Computed values

Calculations on Sn_Al in alpha-Al2O3 (charge 0, spin 1/2, about C3 symmetry, nucleus: O with 3 Al at 1.82 to 1.93 Å and 1 Sn at 2.07 Å, 2.07 Å from the atom with the most spin, mean of 3 alike) with HSE06 hybrid DFT (remark: this charge is never the stable one) yield a net p spin on the atom (in its PAW sphere) of 0.102 electrons.
With HSE06 hybrid DFT, we obtain for V_N in β-Si3N4 (charge +2, spin 1/2, on the N site with 3 Si at a mean 1.73 Å, about Cs symmetry, nucleus: N with 3 Si at 1.68 to 1.76 Å, 4.71 Å from the atom with the most spin) (remark: this charge is never the stable one) a net p spin on the atom (in its PAW sphere) of 0.025 electrons.